Simulation summary

compound, space group, case, functional, remark, result
ordered TaMo0.5W0.5S4, Pmm2, -, r2SCAN+D3(BJ), -, computed band gap 0.0 eV
RuHf4N4, I4/m, -, BEEF-vdW, -, volume 13 Å³ per atom
GdOH, R-3m, at the lattice parameters of AcOH, r2SCAN+SOC, -, "largest spin moment on one atom 6.701 μB; largest orbital moment on one atom, in size 0.005 μB"
WLi8Se3O16, P2, -, GW (G0W0 from r2SCAN), -, computed band gap 5.3 eV
Mg2K3F7, I4/mmm, "-3% (001) biaxial strain, out-of-plane dimension fixed", HSE06 hybrid DFT, -, computed smallest direct gap 9.673 eV
WMoIrCu, Pmm2, -, DFT-LDA, -, density of states within about 0.2 eV of the Fermi level 0.685 states/eV per atom; mean Fermi velocity 4.060 10⁵ m/s
K2BaIrO4, I-4m2, +2% biaxial strain in the (001) plane, HSE06 hybrid DFT, -, strain normal to the (001) plane -1.075 %
InV3, P4/mmm, -, HSE06 hybrid DFT, -, energy of formation -0.1 eV per atom
ZnNi2Co, P4mm, -, DFT (PBEsol), without LO-TO splitting, top optical phonon 294 cm⁻¹
Ga2RuZr6, P-62m, -, SevenNet-l3i5 (machine-learned potential), -, energy of formation -0.4 eV per atom
MoZrHfO6, Cm, -, DFT (PBEsol), -, volume 11 Å³ per atom
Al5PdY, P4/mmm, "ε = +1% along [100], all other strain components zero", DFT-LDA, -, density of states within about 0.2 eV of the Fermi level 0.321 states/eV per atom
CH7N7O4, Pc, external pressure of 1 GPa, DFT-LDA, doubtful, hole mass (harmonic mean over directions) 4.260 m_e
Al3Ir6Y2B, P-6m2, -, HSE06 hybrid DFT, -, energy of formation -0.9 eV per atom
InSeBr, P63mc, -, DFT-LDA, -, lowest optical phonon at the zone centre (negative if imaginary) 21.35 cm⁻¹
Ru2CaBa3O9, P-3m1, -, DFT (PBEsol), -, density of states within about 0.4 eV of the Fermi level 0.584 states/eV per atom